wurtzite AlN (P63mc), (10-10) surface, 10.8 Å film | PBEsol | electron affinity: 3.04 eV; vs expt.: AlN (P63mc): electron affinity 1.9 eV
MgCdCl4 (C2/m), sheet, 2 layers | HSE06 | electron affinity: 3.28 eV
Al2PBr, sheet | r²SCAN | electron affinity: 4.22 eV
hexagonal Na3Bi (P63/mmc), (0001) surface, 19.3 Å film | HSE06 | electron affinity: 2.72 eV
Sc2Sb6SeSTe10, free-standing 2D crystal | PBE (remark: doubtful) | electron affinity: 4.02 eV
BaAg2SnS4 (I222), (010) surface, 7.1 Å film | HSEsol | electron affinity: 3.75 eV
antifluorite K2S(111) slab, 4.3-Å-thick slab | HSEsol | electron affinity: 1.10 eV
3C-SiC(110) slab, H-passivated thin film, t = 9.2 Å | r²SCAN | electron affinity: 2.90 eV
CsLuS2 (R-3m), (11-20) surface, 4.0 Å film | PBE | electron affinity: 2.10 eV
Sb2Te3 (R-3m), sheet, 1 layer | HSE06+D3(BJ) | electron affinity: 4.10 eV
Cs2FI(11-20) slab (R-3m), 7.2-Å-thick slab | PBE | electron affinity: 1.68 eV
ZnHgSeTe (R3m), (11-20) surface, 8.8 Å film | HSE06 | electron affinity: 4.02 eV